DFT results

Crystal & Symmetry & System & Method & Remark & Principal ⁶⁷Zn hyperfine value (smallest in size) [MHz] & Principal ⁶⁷Zn hyperfine value (middle in size) [MHz] & Principal ⁶⁷Zn hyperfine value (largest in size) [MHz] \\
\hline
wurtzite ZnO & P63mc & Au on Zn's site, charge +2, spin 1/2, about Cs symmetry, nucleus: Zn with 4 O at 1.94 to 2.01 Å, 2.01 Å from the atom with the most spin, mean of 2 alike & DFT-HSE06 & the isotropic part lacks core polarization & -13.2 & -15.5 & -19.8 \\
InGaZnO4 & P2/m & Tc on Ga's site, Ga and Zn ordered in rows, charge +2, spin 1, about Cs symmetry, nucleus: Zn with 4 O at 1.93 to 2.05 Å, 3.29 Å from the atom with the most spin, mean of 2 alike & DFT-HSE06 & the isotropic part lacks core polarization & 3.37 & 3.53 & 4.18 \\